Computed values

ordered W0.75Mo0.25Se2 [#44], ε_biax = +1% in the (001) plane, all other strains zero
functional: PBE+D3(BJ)
remark: doubtful
electron effective mass: 0.51 m_0

Na2O [#224]
functional: DFT (LDA)
electron effective mass: 0.23 m_0

CsLiNb2O6 [R3]
functional: DFT (LDA)
remark: doubtful: this method may have relaxed the cell to another structure than the given one
electron effective mass: 3.07 m_0

ordered In0.5Ga0.5AlO3 [#8]
functional: DFT-PBE
electron effective mass: 0.29 m_0

ordered Sc0.25In0.5Al0.25N [#99], +0.8% [110] uniaxial strain
functional: DFT-PBE
electron effective mass: 0.13 m_0

chalcopyrite MgP2Si, -0.8% [001] uniaxial strain
functional: DFT-PBE
electron effective mass: 0.36 m_0

defect chalcopyrite ZnGa2Se4 [I-4], +2% biaxial strain in the (001) plane
functional: DFT-PBE
electron effective mass: 0.13 m_0

InGaO3 [C2/m]
functional: DFT-PBEsol
electron effective mass: 0.18 m_0